Computed values

DD-PBE0 on HSE06 geometries run on rutile SnO₂ in P4₂/mnm, Ni_Sn, charge -1, spin 3/2, about D2h symmetry, nucleus: Ni with 6 O at 2.00 to 2.03 Å, part of the defect and with the most spin (remark: not checked against measurements; the ground state is unsure) finished: ⁶¹Ni quadrupole coupling constant = -67.1 MHz
r2SCAN on HSE06 geometries run on c-Si, Niᵢ–Sn_Si pair, charge +1, spin 1/2, about Cs symmetry, nucleus: Ni with 5 Si at 2.26 to 2.38 Å and 1 Sn at 2.52 Å, part of the defect and with the most spin (remark: not checked against measurements; sensitive to the k-mesh) finished: ⁶¹Ni quadrupole coupling constant = 1.27 MHz
r2SCAN on HSE06 geometries run on hexagonal La2O3 in P-3m1, Ni on La's site, charge 0, spin 3/2, about C3v symmetry, nucleus: Ni with 4 O at 1.86 to 1.94 Å, part of the defect and with the most spin (remark: not checked against measurements) finished: ⁶¹Ni quadrupole coupling constant = -31.7 MHz
r2SCAN on HSE06 geometries run on beta-SiC, Ni_Si, 3C polytype, charge -1, spin 3/2, about Td symmetry, nucleus: Ni with 4 C at 1.98 Å, part of the defect and with the most spin (remark: not checked against measurements) finished: ⁶¹Ni quadrupole coupling constant = 0.00 MHz